DFT results

1. polar dissociation of an isolated Hf(O)H2 molecule by electron impact to isomerized Hf(O)H⁺ and H⁻: ωB97M-V//ωB97X-D3(BJ) (remark: not checked against measurements) 0 K thermochemical limit for the reaction 9.61 eV
2. Ti adsorbed on free-standing monolayer 1T-PtSe2: rev-vdW-DF2 (remark: the same atoms are lower as another defect; not checked against measurements) binding energy of the free neutral atom to the sheet (positive if bound) 5.45 eV
3. GeSe2 in the amorphous state, reaction Se-Se + HF → Se-F + H-Se of one molecule with one Se-Se bond, at one 2.31 Å bond picked as typical, with the attacked Se bonded to 1 Se and 1 Ge, and the leaving Se to 1 Se and 1 Ge at an angle of 100° to the bond, before the molecule comes: r²SCAN+rVV10 (remark: a learned potential made the glass) net Bader charge of the selenium atom under attack -0.17 e, Bader charge on the leaving Se atom -0.20 e
4. a-Si3N4 with 4.3 NH2/nm² and 4.3 NH/nm², bis(ethylbenzene)molybdenum adsorbed on a full inhibitor layer of butanal (bound by butanal → C4H8O*; 0.9 per nm²), lateral cell area 1.16 nm², under 10 Pa of gas: transition-state theory on ωB97M-V//r²SCAN+rVV10 (remark: not checked against measurements; crowded by its periodic images; one patch of a glass that a learned potential made; the slab has a lower form; with estimated vibrations) common logarithm of the fraction of sites occupied by the intact molecule at equilibrium at 250 °C, disregarding reactions -2.8
5. gas-phase reaction AlH2(CH3) → AlH2 + CH3: ωB97M-V//PBE0-D3(BJ) (remark: not checked against measurements) reaction enthalpy at 298 K 354.3 kJ/mol
6. decomposition of surface-bound CH3N(CH2)NH2 to surface-bound CH2N(CH2)NH2 and hydrogen adatom on Cu(111): optB88-vdW//rev-vdW-DF2 (remark: the same calculation in rev-vdW-DF2 missed its lab check) activation energy from the adsorbed reactant 1.00 eV
7. H-covered Mo(110) at a coverage of 21.5 H atoms/nm², starting from the clean surface, reaction H(g) → H(surface), 0.84 nm² supercell: rev-vdW-DF2//r²SCAN+rVV10 (remark: r2SCAN+rVV10 missed its lab check) mean reaction energy between zero coverage and this coverage -2.89 eV
8. alpha-quartz silicon dioxide (P3_221), defect pair of Si-site B and O-site N, charge 0, spin 1, about C1 symmetry, nucleus: O with 2 Si at 1.59 to 1.62 Å, 2.73 Å from the atom with the most spin: DFT-HSE06 (remark: the ground state is unsure; HSE06, which gave the structure, may spread the hole too far) ¹⁷O A_iso -0.85 MHz, axial component of the ¹⁷O hyperfine tensor, (A∥ − A_iso)/2 -2.43 MHz, CQ(¹⁷O) -5.40 MHz, EFG asymmetry parameter η 0.28, N↑ − N↓ in the atom's Voronoi cell 0.028 electrons, atomic p spin population ρp (PAW sphere) 0.025 electrons
9. wurtzite GaN, (0001) film at +2% biaxial strain, single domain: r²SCAN+rVV10 clamped-ion piezoelectric coefficient e33 -0.80 C/m², internal-strain term of e33 1.81 C/m², clamped-ion elastic stiffness C33 434 GPa
10. gas-phase reaction FeF → Fe + F: a collision-limit estimate on r²SCAN-D4//PBE0-D3(BJ) (remark: not checked against measurements; a ground state's spin is unsure) log10 of an upper bound on the high-pressure rate constant in s⁻¹ at 200 °C -39.1, log10 of an upper bound on the high-pressure rate constant in s⁻¹ at 300 °C -29.6, log10 of an upper bound on the high-pressure rate constant in s⁻¹ at 400 °C -23.0
11. HfO2 doped with 6.25% Mo (cation-site basis) in the polar orthorhombic Pca2_1 phase, with 3.12% cation vacancies (cation-site basis) as charge compensation, zero pressure, single Hf29Mo2O64 SQS realization, uniform (no nucleation or domain walls) switching via Pbcm with through-plane O displacement past the cations: r²SCAN+rVV10 anion switching displacement relative to the cations (mean) 0.685 Å, Z* of an anion averaged over its travel -2.06 e
12. the aqueous cleavage of the Zr-O bond of Zr(OH)3-OZr(OH)3 (a cluster model of ZrO2) by HF with H3O⁺, 3 further explicit waters, etchant at 1 mol/L, its parts already together, a path on which the metal first binds the new group: r²SCAN-D4/SMD//B3LYP-D4 (remark: this method missed its lab check; includes the metal's uptake of water; the metal may hold too few waters; forms with a further bridge, which can be much lower, were left out) ΔG(separated reactants → reactant complex) at 25 °C -120.4 kJ/mol, free energy of the Zr–F bond-forming transition state TS1 relative to the isolated reactants at 25 °C -88.1 kJ/mol, ΔG of the intermediate vs. separated reactants (bond intact, new ligand other than H2O on the metal, 25 °C) -162.3 kJ/mol, G_rel(TS2) at 25 °C (Zr–O bond rupture, isolated reactants = 0) -117.6 kJ/mol, free energy of the product complex with respect to the isolated reactants at 25 °C -124.2 kJ/mol